{"formula": "the reactant complex of the gas-phase ligand exchange HfHI3 + AlH3 → HfH2I2 + AlH2I", "case": "singlet", "xc": "ωB97X-D3(BJ)", "Al-I bond distance (bond that forms during the reaction) [angstrom]": 4.34, "MBO(Al–I) for the bond formed during the reaction": 0.00}